Simulation summary

With r²SCAN molecular dynamics, we obtain for the recoil ejection of SiO from the surface of β-Si3N4 (10-10) slab, initially bare and then modified by exchanging 2 N for 3 O (3.0 per nm²) (kick along the outward normal to the group SiO as a whole with ligands that it shared with its neighbours, which has 1 Si-N, 2 Si-O and 1 O-Si bonds to the surface and whose Si lies 1.04 Å below the highest atom, 1.32 nm² cell at 0 K, one trajectory after a recoil of 20.83 eV) a net rise of the SiO over the first 5.82 fs of 0.53 angstrom, a net rise of the SiO over the first 12.78 fs of 1.05 angstrom, a net rise of the SiO over the first 20.83 fs of 1.52 angstrom, a net rise of the SiO over the first 32.38 fs of 2.04 angstrom, a net rise of the SiO over the first 46.4 fs of 2.54 angstrom and a net rise of the SiO over the first 63.45 fs of 3.04 angstrom. With r²SCAN molecular dynamics, we obtain for the recoil ejection of SiO from the surface of 2×1-reconstructed Si0.5Ge0.5(100) with one H on each dimer atom, modified by adding O at 19.6 per nm² (kick along the outward normal to the group SiO as a whole with ligands that it shared with its neighbours, which has 2 Si-O, 1 Si-Ge and 1 O-Si bonds to the surface and whose Si lies 4.75 Å below the highest atom, 1.22 nm² cell at 0 K, one trajectory after a recoil of 16.37 eV) (remark: may be off, as the trajectory didn't conserve energy well) a net rise of the SiO over the first 121.59 fs of 3.52 angstrom, a net rise of the SiO over the first 154.59 fs of 4.01 angstrom, a net rise of the SiO over the first 192.09 fs of 4.52 angstrom, a net rise of the SiO over the first 229.59 fs of 5.02 angstrom and a net rise of the SiO over the first 265.59 fs of 5.51 angstrom.